{"formula": "SrF2(110)/AlAs(110)", "xc": "r2SCAN+rVV10", "work of separation [J/m²]": 1.10, "shortest distance across [Å]": 1.81, "interface dipole [eV]": -3.27}
{"formula": "Li(100)/Nb5Te4(110), coincidence cell 3", "xc": "r2SCAN+rVV10", "work of separation [J/m²]": 0.983, "shortest distance across [Å]": 2.61, "contact potential [eV]": -1.00}
{"formula": "P6/mmm MgB2(10-10) on P-3m1 SnSe2(0001)", "xc": "r2SCAN+rVV10 with HSE06 band edges", "remark": "this method failed a lab check: a barrier's change between two metals on one substrate", "electron barrier [eV]": 0.434, "hole barrier [eV]": 0.835}
{"formula": "La2Ti2SiO9", "sg": "C2/m", "xc": "r²SCAN", "density [g/cm³]": 5.18, "energy above competing phases [meV/atom]": -6, "cohesive energy [eV/atom]": 6.91}